Computed values

We ran TASK on a Ge vacancy near the HfO$_{2}$/Ge(001) interface (in Ge, d = 3.2 Å from interface 1 (top Ge(001) face/HfO$_{2}$), site CN = 4 (Ge)) (remark: one site in one model; includes a wider rearrangement of the stack; not converged with the cell's size; an unsure charge correction; the same calculation in HSE06 missed its lab check) and found that its disproportionation energy U_eff for 2 D^q → D^(q+1) + D^(q−1), q = 0 is -0.11 eV.
We ran rev-vdW-DF2 on CH$_{3}$CH$_{2}$I* → C$_{2}$H$_{5}$* + I* on Ru(0001) precovered with 0.6 cymene nm⁻² (1.59 nm² cell, cymene: p-cymene) (remark: this method missed its lab check on clean surfaces' barriers; the clean surface's cell may differ in width) and found that its coverage-induced shift of the transition-state energy from its clean-surface value, both relative to the gas phase is 0.40 eV.
When gaseous Zr(tBu)(OMe)3 (name: (tert-butyl)trimethoxozirconium) is calculated with ωB97X-D3(BJ), the q$_{Hirshfeld}$(Zr) is 0.78 e, the Hirshfeld charge on the tert-butyl group is -0.15 e and the charge on each OCH3 ligand (Hirshfeld) is -0.21 e.
We ran PBEsol ΔSCF on HSE06 geometries on an O atom (bonded to 1 H at 1.05 Å and 2 Al at 1.77 to 1.81 Å; bonded to the added H; 0.6 Å into the amorphous Al2O3 from the interface) at an O vacancy with added H (charge +3; 0.6 Å into the amorphous Al2O3 from the interface) in a stack of amorphous Al$_{2}$O$_{3}$ film on amorphous SiO$_{2}$ (remark: atoms' shifts narrowly missed their lab check; one small model of the interface; includes a wider rearrangement of the stack; atoms move off their sites; the passivant doesn't stay bonded at the defect) and found that its O 1s binding energy shift with respect to the same atom without the defect is 4.05 eV, its O 1s core-level shift in the initial-state approximation, with respect to the same atom in the absence of the defect is 3.92 eV and its final-state term of ΔE$_{B}$(O 1s) relative to the same atom in the defect-free model is 0.13 eV.
When the etch step (*Ge)2(*GeI)GeI + H2O(g) → (*Ge)2(*GeI)Ge(OH) + HI(g) (H2O replacing I) on Ge(100)-(2×1), with one I on each dimer atom (1.28 nm² cell) is calculated with HSE06-D3(BJ)//r²SCAN+rVV10 with a CCSD(T) cluster correction (remark: not checked against measurements), the energy of adsorption before reaction (negative = favourable) is -0.25 eV, the ΔE (separated reactants → separated products) is 0.84 eV, the energy of the adsorbed products relative to the separated reactants is 0.47 eV and the E$_{des}$ of the gaseous product is 0.37 eV.
When a Zn atom (bonded to 4 O; to 5 O without the defect; 2.59 Å from the defect) at an O vacancy (charge 0; the missing O was bonded to 2 In, 1 Ga and 1 Zn; nearest metals Ga at 1.4 Å, In at 2.0 Å, In at 2.2 Å, Zn at 2.6 Å and Ga at 3.2 Å) in amorphous InGaZnO_x (In/Ga/Zn molar ratio 3/1/1) is calculated with r2SCAN (remark: such values missed their lab check; a learned potential made the glass; it may ionize in a larger cell), the ⁶⁷Zn quadrupole coupling C_Q (eQV_zz/h) is -27.5 MHz and the asymmetry parameter of the nuclear quadrupole interaction is 0.48.
We ran r²SCAN on r²SCAN+rVV10 geometries on one Ar atom in non-crystalline LaAlO$_{3}$ (at one cell's bottleneck, in a ring of 1 Al, 4 La and 5 O atoms, centred 1.65 Å from the nearest atom of the undisturbed glass, closest contact Ar to O 2.60 Å) (remark: not checked against measurements; a learned potential made the glass; bonds of the glass change) and found that its bottleneck energy of the easiest permeation path through the glass, relative to the permeant in vacuum is 2.88 eV and its diffusion activation energy E$_{D}$ (maximum along the most favourable pathway through the glass, measured from the most stable site) is 1.79 eV.
When the Si$_{2}$H$_{6}$* → SiH$_{3}$SiH$_{2}$* + H* elementary reaction on Si-terminated PtSi ((011) facet, axes b < a < c) with an F precoverage of 5.1 per nm² (slab area 1.58 × 10⁻¹⁴ cm² per cell) is calculated with optB88-vdW//rev-vdW-DF2 (remark: the same calculation in rev-vdW-DF2 missed its lab check on clean surfaces' barriers; it may split as it lands), the activation energy from the adsorbed reactant is 0.44 eV.
We ran ωB97X-D3(BJ) on the transition state of the gas-phase protolysis SiCl(CH3)3 + CH3SH → SiCl(CH3)2(SCH3) + CH4 (singlet path) and found that its Si-C distance (breaking bond) is 2.16 Å, its MBO of the breaking Si–C bond is 0.61, its H-S distance (breaking bond) is 1.77 Å, its MBO of the breaking H–S bond is 0.35, its forming Si–S bond length is 2.48 Å and its MBO of the forming Si–S bond is 0.62.
When the gas-phase dissociative ionization e⁻ + W(CO)5(PMe3) → W(CO)5⁺ + PMe3 + 2 e⁻ is calculated with B2GP-PLYP-D3(BJ)//ωB97X-D3(BJ) (remark: not checked against measurements), the thermochemical threshold at 0 K is 10.95 eV.
When an O atom (bonded to 1 In, 1 Ga and 1 Zn; 3.73 Å from the defect) at an O vacancy holding one H (charge +1; as H on metal; the missing O was bonded to 1 Ga and 3 Zn; nearest metals Zn at 2.0 Å, Zn at 2.2 Å, Ga at 2.3 Å, Zn at 2.7 Å and Zn at 3.3 Å) in amorphous In-Ga-Zn oxide (In:Ga:Zn = 2:1:2) is calculated with LAK on r²SCAN geometries (remark: such values missed their lab check; a learned potential made the glass), the ¹⁷O quadrupole coupling constant (C_Q) is 5.18 MHz.
When gaseous AlMe2(iPr-amd) (name: (N,N'-diisopropylacetamidinato)dimethylaluminium) is calculated with ωB97X-D3(BJ), the zero-point energy is 8.654 eV.